Simulation summary

Q: What does r2SCAN give for La3CoAg (space group Pnma)?
A: The principal component of the electric field gradient at the cobalt site is 12.9 ×10²¹ V/m², the asymmetry parameter of the electric field gradient at Co is 0.22, the size of the Co NMR quadrupolar coupling C_Q is 131 MHz, the max. NQR freq. (Co) is 28.0 MHz, the principal component of the electric field gradient at the silver site is 3.73 ×10²¹ V/m² and the asymmetry parameter of the electric field gradient at Ag is 0.89.